Al in R-3m, (10-11) surface, 5.8 Å film
functional: r2SCAN+D4
N(E) within ~0.2 eV of E$_F$: 0.174 states/eV per atom

3R-MoSe2 in R3m, sheet, 4 layers
functional: PBE+D3(BJ)
mean nearest-neighbor separation: 2.527 Å
vertical distance between the top and bottom atoms: 22.38 Å
avg. interlayer spacing: 6.343 Å

trigonal CuI (copper iodide) in P3m1
functional: r²SCAN
m$_e$*: 0.24 m0
expt.: CuI (F-43m): electron mass 0.3 m_e (from emission band temperature shift, exciton-electron collision emission)

monoclinic ordered Sc$_{0.75}$In$_{0.25}$N in C2/m, Ge dopant on an In site (GeIn), 1 in 4
functional: GGA-PBE
unit cell dimension a: 13.99 Å
b lattice parameter: 3.211 Å
c: 10.58 Å
average bond length at the dopant site (6 nearest neighbors): 2.156 Å
relative change in volume per atom: -1.925 %

CuPt-ordered In$_{0.5}$Ga$_{0.5}$Sb
functional: PBE+D3
N(E) within ~0.4 eV of E$_F$: 0.059 states/eV per atom

Sb2Se2Te in R3m, sheet, 3 layers
functional: r2SCAN+D4
calculated band-gap energy: 0.17 eV

hexagonal MoN (molybdenum nitride) in P6$_3$/mmc, (11$\bar{2}$0)-oriented surface, 7.2 Å film
functional: GGA-PBE
mean nearest-neighbor separation: 2.101 Å
slab thickness between the outermost nuclei: 5.606 Å
shortest interatomic distance d$_{min}$: 2.046 Å

WS2, neutral S vacancy in a sheet, 36-atom cell
functional: GGA-PBEsol
valence band maximum below the vacuum level: 5.77 eV